* F3LiNi (space group P1, no. 1): r²SCAN+rVV10 volume 9.9 Å3/atom
* anti-Th3P4-type Gd4Sb3: r²SCAN largest atomic magnetic moment 7.38 μB, magnetic polarization J 1.79 T, modulus of the electron spin polarization P(EF) 100 %, energy gain of the FM state over the most stable alternative spin configuration 91 meV per magnetic atom